Relaxed structures from a DFT study of Cd on Zn's site in ZnO (P63mc)

They can include metastable forms and reference structures, such as a clean host or a free molecule. Learned potentials proposed many of the starting structures, and made any amorphous part.

A periodic cell (CdO70Zn69), relaxed in HSE06:
140
Lattice="0 11.2562 -5.221 8.1234 -8.4421 -5.221 -8.1234 -8.4421 -5.221" pbc="T T T"
O -0.025 -9.347 -13.682
O 0.006 -3.753 -13.684
Zn -1.621 -4.685 -13.067
Zn -3.25 -1.868 -13.07
Zn 3.249 -1.877 -13.065
Zn -0.008 -7.484 -13.049
Zn 1.62 -4.696 -13.044
Zn -0.003 -1.885 -13.044
O 0.002 -13.131 -11.071
O -1.62 -10.322 -11.076
O 1.623 -10.317 -11.067
O -3.233 -7.515 -11.088
O 0.001 -7.502 -11.064
O 3.249 -7.508 -11.069
O -1.609 -4.696 -11.086
O 1.626 -4.696 -11.063
O -3.248 -1.855 -11.088
O -0.003 -1.879 -11.062
O 3.249 -1.877 -11.072
O -4.875 0.942 -11.072
O -1.622 0.941 -11.074
O 1.626 0.944 -11.059
O 4.872 0.944 -11.059
Zn -1.626 -12.195 -10.451
Zn -3.222 -3.732 -10.486
Zn 1.626 -0.939 -10.453
Zn 4.872 -0.939 -10.453
Zn 0.005 -15.007 -10.449
Zn 1.601 -12.179 -10.403
Zn -0.004 -9.377 -10.444
Zn -1.626 -6.565 -10.445
Zn 1.627 -6.569 -10.44
Zn 0.005 -3.755 -10.441
Zn 3.249 -3.751 -10.448
Zn -4.875 -0.935 -10.447
Zn -1.623 -0.932 -10.443
Zn -6.502 1.87 -10.445
Zn -3.247 1.87 -10.445
Zn -0.002 1.881 -10.449
Zn 3.249 1.88 -10.433
Zn 6.5 1.881 -10.449
O -1.617 -12.205 -8.467
O -3.235 -9.42 -8.469
O 0.003 -9.378 -8.458
O 3.249 -9.381 -8.457
O -4.875 -6.741 -8.521
O -1.627 -6.566 -8.457
O 1.627 -6.57 -8.454
O 4.871 -6.57 -8.455
O -6.648 -3.663 -8.519
O -3.102 -3.663 -8.519
O 0.035 -3.747 -8.459
O 3.249 -3.75 -8.462
O 6.462 -3.747 -8.46
O -4.874 -0.937 -8.458
O -1.601 -0.905 -8.461
O 1.629 -0.935 -8.468
O 4.869 -0.935 -8.468
O -6.499 1.876 -8.459
O -3.25 1.876 -8.459
O 0.002 1.886 -8.467
O 6.496 1.886 -8.467
O -1.632 4.689 -8.464
O 1.628 4.691 -8.452
O 4.87 4.691 -8.452
O 1.613 -12.185 -8.423
O 3.249 1.884 -8.447
O -4.874 4.677 -8.427
Zn -4.874 -10.323 -7.839
Zn -1.611 -10.336 -7.837
Zn 1.626 -10.309 -7.821
Zn 4.872 -10.309 -7.821
Zn -3.227 -7.554 -7.837
Zn 0.001 -7.503 -7.834
Zn 3.249 -7.508 -7.829
Cd -4.875 -4.692 -7.849
Zn -1.578 -4.687 -7.834
Zn 1.64 -4.695 -7.831
Zn 4.858 -4.695 -7.831
Zn 0.006 -1.872 -7.841
Zn 3.249 -1.874 -7.843
Zn 6.492 -1.872 -7.842
Zn -6.527 -1.831 -7.832
Zn -3.222 -1.831 -7.832
Zn -4.874 0.942 -7.833
Zn 1.618 0.937 -7.85
Zn 4.88 0.937 -7.85
Zn -1.617 0.958 -7.828
Zn -3.246 3.746 -7.823
Zn -0.005 3.757 -7.847
Zn 3.249 3.755 -7.818
Zn -1.622 6.557 -7.824
Zn 1.625 6.574 -7.849
O -6.498 -7.509 -5.851
O -3.251 -7.509 -5.851
O -0.006 -1.88 -5.855
O 3.249 -1.875 -5.857
O 1.608 0.927 -5.867
O -0.016 3.746 -5.865
O 1.623 6.587 -5.867
O -0.004 9.383 -5.853
O -0.001 -7.498 -5.848
O 3.249 -7.504 -5.843
O 6.499 -7.498 -5.848
O -1.627 -4.689 -5.85
O 1.626 -4.693 -5.846
O 4.872 -4.693 -5.846
O -3.248 -1.875 -5.846
O -1.627 0.94 -5.843
O -3.251 3.746 -5.842
O 3.249 3.753 -5.818
O -1.622 6.563 -5.841
O -4.874 -4.691 -5.676
Zn 3.249 1.842 -5.268
Zn 1.596 4.71 -5.265
Zn -4.875 -6.596 -5.186
Zn -1.631 -6.565 -5.228
Zn 1.625 -6.567 -5.219
Zn 4.873 -6.567 -5.219
Zn 0.001 -3.753 -5.229
Zn -3.227 -3.737 -5.183
Zn 3.249 -3.748 -5.231
Zn -4.874 -0.941 -5.222
Zn -1.622 -0.935 -5.223
Zn 1.621 -0.944 -5.231
Zn 4.877 -0.945 -5.231
Zn -3.253 1.873 -5.219
Zn 0.001 1.878 -5.225
Zn -1.63 4.687 -5.22
Zn -0.003 7.51 -5.222
O -0.008 -3.763 -3.246
O 3.249 -3.753 -3.249
O -3.239 -3.743 -3.203
O 1.61 -0.978 -3.248
O -1.628 -0.936 -3.237
O 0.001 1.876 -3.236
Zn -0.015 -1.893 -2.616
Zn -1.627 0.939 -2.613
Zn 1.601 0.889 -2.616
Zn -0.048 3.755 -2.613

A periodic cell (CdO70Zn69), relaxed in DD-r2SCAN (23.1% exact exchange):
140
Lattice="0 11.1744 -5.1763 8.0644 -8.3808 -5.1763 -8.0644 -8.3808 -5.1763" pbc="T T T"
O -0.026 -9.278 -13.564
O 0.007 -3.726 -13.567
Zn -1.609 -4.651 -12.957
Zn -3.227 -1.854 -12.96
Zn 3.225 -1.864 -12.955
Zn -0.009 -7.428 -12.938
Zn 1.608 -4.662 -12.933
Zn -0.003 -1.872 -12.933
O 0.003 -13.036 -10.975
O -1.608 -10.248 -10.98
O 1.611 -10.242 -10.971
O -3.209 -7.461 -10.993
O 3.225 -7.454 -10.973
O 0.001 -7.447 -10.968
O -1.597 -4.663 -10.991
O 1.614 -4.663 -10.966
O -0.004 -1.866 -10.966
O 3.225 -1.864 -10.978
O -3.225 -1.84 -10.993
O -4.839 0.935 -10.977
O -1.61 0.934 -10.979
O 1.615 0.937 -10.962
O 4.836 0.937 -10.962
Zn 0.006 -14.898 -10.36
Zn -1.615 -12.107 -10.363
Zn -0.004 -9.309 -10.355
Zn -1.615 -6.517 -10.357
Zn 1.616 -6.522 -10.351
Zn -3.197 -3.704 -10.398
Zn 0.005 -3.728 -10.352
Zn 3.225 -3.723 -10.36
Zn -4.839 -0.928 -10.358
Zn -1.611 -0.926 -10.354
Zn 1.614 -0.933 -10.365
Zn 4.837 -0.933 -10.365
Zn -6.455 1.856 -10.356
Zn -3.224 1.856 -10.356
Zn -0.003 1.867 -10.361
Zn 6.453 1.867 -10.361
Zn 1.589 -12.09 -10.314
Zn 3.225 1.867 -10.342
O -1.605 -12.118 -8.394
O -3.211 -9.354 -8.396
O 0.003 -9.31 -8.384
O 3.225 -9.313 -8.383
O -4.839 -6.698 -8.449
O -1.616 -6.518 -8.383
O 1.616 -6.523 -8.38
O 4.835 -6.523 -8.38
O 0.037 -3.72 -8.386
O 3.225 -3.723 -8.389
O 6.414 -3.72 -8.386
O -6.604 -3.633 -8.447
O -3.075 -3.633 -8.447
O -4.839 -0.93 -8.385
O -1.588 -0.897 -8.388
O 1.617 -0.929 -8.395
O 4.834 -0.929 -8.395
O -6.452 1.862 -8.386
O -3.226 1.862 -8.386
O 0.002 1.873 -8.394
O 3.225 1.87 -8.371
O 6.449 1.873 -8.394
O -4.839 4.642 -8.353
O -1.621 4.655 -8.391
O 1.617 4.657 -8.377
O 4.834 4.657 -8.377
O 1.601 -12.097 -8.349
Zn -1.598 -10.262 -7.771
Zn -4.839 -10.248 -7.773
Zn 1.614 -10.234 -7.754
Zn 4.837 -10.234 -7.754
Zn -3.202 -7.501 -7.771
Zn 3.225 -7.454 -7.761
Zn 0.001 -7.449 -7.767
Cd -4.84 -4.658 -7.785
Zn -1.565 -4.653 -7.768
Zn 1.629 -4.662 -7.765
Zn 4.821 -4.662 -7.765
Zn 0.006 -1.858 -7.776
Zn 3.225 -1.86 -7.778
Zn 6.445 -1.858 -7.776
Zn -6.48 -1.815 -7.766
Zn -3.198 -1.815 -7.766
Zn -4.839 0.935 -7.767
Zn 1.606 0.929 -7.785
Zn 4.845 0.929 -7.785
Zn -1.605 0.953 -7.761
Zn -3.222 3.718 -7.756
Zn -0.005 3.73 -7.781
Zn -1.611 6.509 -7.757
Zn 1.613 6.527 -7.784
Zn 3.225 3.728 -7.749
O -6.45 -7.455 -5.8
O -3.228 -7.455 -5.8
O -0.001 -7.443 -5.797
O 3.225 -7.45 -5.791
O 6.452 -7.443 -5.797
O -1.616 -4.655 -5.799
O 1.614 -4.66 -5.794
O 4.836 -4.66 -5.794
O -3.225 -1.861 -5.795
O -0.006 -1.867 -5.804
O 3.225 -1.861 -5.807
O -1.615 0.933 -5.792
O 1.595 0.92 -5.817
O -3.228 3.718 -5.79
O -0.017 3.718 -5.815
O 3.225 3.726 -5.763
O -1.61 6.515 -5.79
O 1.611 6.541 -5.817
O -0.004 9.315 -5.802
O -4.839 -4.657 -5.622
Zn -1.62 -6.517 -5.184
Zn 1.614 -6.52 -5.174
Zn 4.837 -6.52 -5.174
Zn 0.001 -3.726 -5.186
Zn 3.225 -3.72 -5.188
Zn -4.839 -0.935 -5.177
Zn -1.61 -0.928 -5.179
Zn 1.609 -0.938 -5.188
Zn 4.842 -0.938 -5.188
Zn 3.225 1.826 -5.226
Zn -3.23 1.859 -5.174
Zn 0.001 1.864 -5.181
Zn -1.619 4.653 -5.176
Zn 1.583 4.677 -5.222
Zn -0.003 7.455 -5.178
Zn -4.839 -6.55 -5.142
Zn -3.202 -3.71 -5.138
O -3.215 -3.716 -3.173
O -0.009 -3.737 -3.218
O 3.225 -3.726 -3.221
O 1.597 -0.973 -3.22
O -1.617 -0.929 -3.208
O 0.002 1.863 -3.207
Zn -0.016 -1.881 -2.595
Zn -1.615 0.932 -2.591
Zn 1.588 0.879 -2.595
Zn -0.049 3.727 -2.592
